Task: estimate the r2SCAN result for strontium zinc indium germanide (Sr2Zn4In3Ge) [P-4m2].
Answer: mean Bader charge (Sr) 1.38 e, mean Bader charge (Zn) -0.26 e, mean Bader charge (In) -0.36 e and mean Bader charge (Ge) -0.65 e

Task: estimate the r2SCAN result for intermetallic CaYNi4 [F-43m].
Answer: mean Bader charge (Ca) 1.22 e, mean Bader charge (Y) 1.51 e and mean Bader charge (Ni) -0.68 e